Calculated properties

Pb3 Se1 Zr5 (P6_3/mcm), substitutional sulfur on the selenium site (S_Se), 1 in 4
functional: HISS
density of electronic states g(E) within roughly 0.4 eV on either side of the Fermi level: 0.339 states/eV per atom

As3 S1 Sc8 Te4 (R-3m), neutral tellurium-on-arsenic antisite defect (Te_As), 32-atom cell
functional: HSE06 hybrid DFT
density of electronic states g(E) within roughly 0.4 eV on either side of the Fermi level: 0.371 states/eV per atom

Co10 Mn1 Ni1 (Pmm2)
functional: HSE06 hybrid DFT
density of electronic states g(E) within roughly 0.4 eV on either side of the Fermi level: 0.282 states/eV per atom
spin polarization near the Fermi level: -12.39 %
largest local magnetic moment (spin contribution): 3.917 μ_B

NiAs-type aluminum phosphide (P6_3/mmc)
functional: WC
remark: doubtful
density of electronic states g(E) within roughly 0.4 eV on either side of the Fermi level: 0.201 states/eV per atom

Fe1 Ni6 Pd1 (P-6m2), substitutional platinum on the nickel site (Pt_Ni) (site 1 of 2), 1 in 18
functional: DFT (PBEsol)
density of electronic states g(E) within roughly 0.4 eV on either side of the Fermi level: 1.221 states/eV per atom
spin polarization near the Fermi level: -61.37 %
cell spin magnetic moment: 21.02 μ_B
largest local magnetic moment (spin contribution): 2.925 μ_B

1T-TaS2 (P-3m1)
functional: HSE06 hybrid DFT
density of electronic states g(E) within roughly 0.4 eV on either side of the Fermi level: 0.395 states/eV per atom

Ba5 In1 Si2 (Fmmm)
functional: HSE06 hybrid DFT
density of electronic states g(E) within roughly 0.4 eV on either side of the Fermi level: 0.678 states/eV per atom

W3Mo3Cr2N8 (P3m1)
functional: DFT (PBEsol)
density of electronic states g(E) within roughly 0.4 eV on either side of the Fermi level: 0.507 states/eV per atom
Voigt–Reuss–Hill shear modulus: 235.1 GPa
E_VRH: 585.4 GPa
single-crystal elastic constant C11: 670.8 GPa
single-crystal elastic constant C12: 220.2 GPa
single-crystal elastic constant C13: 217.0 GPa

Se4 Te2 Zr3, substitutional sulfur on the tellurium site (S_Te) in a sheet, 16.7% S
functional: DFT (PBEsol)
density of electronic states g(E) within roughly 0.4 eV on either side of the Fermi level: 0.193 states/eV per atom

Mg1 Zr3 (P4/mmm)
functional: DFT (PBEsol)
density of electronic states g(E) within roughly 0.4 eV on either side of the Fermi level: 1.018 states/eV per atom

CsCl-type VRu, substitutional nickel on the vanadium site (Ni_V), 1 in 16
functional: r2SCAN meta-GGA
density of electronic states g(E) within roughly 0.4 eV on either side of the Fermi level: 1.221 states/eV per atom

Ga4N3As (Pm), neutral N vacancy (site 4 of 6), 32-atom cell
functional: r2SCAN+rVV10+SOC
density of electronic states g(E) within roughly 0.4 eV on either side of the Fermi level: 0.108 states/eV per atom

Ba1 Ga3 Mg1 (I-4m2)
functional: DFT (PBEsol)
density of electronic states g(E) within roughly 0.4 eV on either side of the Fermi level: 0.354 states/eV per atom

Ba2 Ir2 Si1 Sn1 (P4mm), substitutional bismuth on the tin site (Bi_Sn), 1 in 4
functional: DFT (PBEsol)
density of electronic states g(E) within roughly 0.4 eV on either side of the Fermi level: 0.612 states/eV per atom

Al4 Cu7 Ga1 (P-1)
functional: HSE06 hybrid DFT
density of electronic states g(E) within roughly 0.4 eV on either side of the Fermi level: 0.181 states/eV per atom

Co2 Ni1 Rh1 (P4mm)
functional: DFT (PBEsol)
density of electronic states g(E) within roughly 0.4 eV on either side of the Fermi level: 1.321 states/eV per atom
spin polarization near the Fermi level: -32.01 %
largest local magnetic moment (spin contribution): 1.776 μ_B

C2 Ta1 Ti3 (P6_3/mmc), neutral tantalum-on-titanium antisite defect (Ta_Ti) (6-fold site), 48-atom cell
functional: HSE06 hybrid DFT
density of electronic states g(E) within roughly 0.4 eV on either side of the Fermi level: 0.460 states/eV per atom

Pd3 Se4 (C2/m)
functional: SG4
density of electronic states g(E) within roughly 0.4 eV on either side of the Fermi level: 0.481 states/eV per atom

Ni6CuAgAl4 (I4/mmm)
functional: WC
density of electronic states g(E) within roughly 0.4 eV on either side of the Fermi level: 0.483 states/eV per atom

iridium monoboride (IrB) (Cmcm), substitutional manganese on the iridium site (Mn_Ir), 1 in 16
functional: HSE06 hybrid DFT
density of electronic states g(E) within roughly 0.4 eV on either side of the Fermi level: 0.109 states/eV per atom

α′-Ag3In (Pm-3m)
functional: DFT (PBEsol)
density of electronic states g(E) within roughly 0.4 eV on either side of the Fermi level: 0.286 states/eV per atom

ordered Zr1.5Ti1.5Au (Pmm2)
functional: BEEF-vdW
density of electronic states g(E) within roughly 0.4 eV on either side of the Fermi level: 1.151 states/eV per atom

Sn3Ge4Si5 (Cm), Sb substituting for Sn (next to 2 Ge, 1 Si and 1 Sn), 1 in 6
functional: SCAN
density of electronic states g(E) within roughly 0.4 eV on either side of the Fermi level: 0.205 states/eV per atom

Al3 Pt2 (P-3m1), substitutional indium on the platinum site (In_Pt), 5.56% In
functional: optB88-vdW
density of electronic states g(E) within roughly 0.4 eV on either side of the Fermi level: 0.169 states/eV per atom

Al2 Co1 Cu3 Ti2 (Pm), substitutional mercury on the aluminum site (Hg_Al) (5-fold site), 1 in 8
functional: r2SCAN+rVV10+SOC
density of electronic states g(E) within roughly 0.4 eV on either side of the Fermi level: 0.642 states/eV per atom

Ga6 Hf1 Zn1 (P4/mmm), neutral zinc-on-hafnium antisite defect (Zn_Hf), 32-atom cell
functional: r2SCAN meta-GGA
density of electronic states g(E) within roughly 0.4 eV on either side of the Fermi level: 0.365 states/eV per atom

Sc3Ti2TaN6 (C2/m), neutral Sc-on-Ti antisite, 36-atom cell
functional: HSEsol
density of electronic states g(E) within roughly 0.4 eV on either side of the Fermi level: 0.235 states/eV per atom

Pt9 Y1 Zr2 (P4/mmm), substitutional tungsten on the zirconium site (W_Zr), 1 in 4
functional: r2SCAN meta-GGA
density of electronic states g(E) within roughly 0.4 eV on either side of the Fermi level: 0.284 states/eV per atom

Ag6 O8 Te1 (R-3)
functional: r2SCAN meta-GGA
density of electronic states g(E) within roughly 0.4 eV on either side of the Fermi level: 0.347 states/eV per atom

Ba1 Sb3 (C2/m)
functional: SOGGA
density of electronic states g(E) within roughly 0.4 eV on either side of the Fermi level: 0.262 states/eV per atom

Al1 In1 La1 (Pnma), neutral indium vacancy (V_In), 24-atom cell
functional: HSE06 hybrid DFT
density of electronic states g(E) within roughly 0.4 eV on either side of the Fermi level: 0.558 states/eV per atom

WAs2 (C2/m), Te substituting for W, 1 in 12
functional: r2SCAN-L
density of electronic states g(E) within roughly 0.4 eV on either side of the Fermi level: 0.399 states/eV per atom